Calculated properties

We ran DFT-PBE on the neutral oxygen vacancy (V_{O}) (next to 1 Sb and 2 Ta) in TaSbO5 (space group C2/m, monoclinic) (28 atoms/cell) and found that its computed widest gap near the Fermi level is 1.532 eV and its computed gap between filled and empty levels is 1.532 eV. We ran PBE+D3(BJ) on Hf2SnPtS8 (space group P2/m, monoclinic) and found that its computed widest gap near the Fermi level is 0.693 eV and its computed gap between filled and empty levels is 0.693 eV.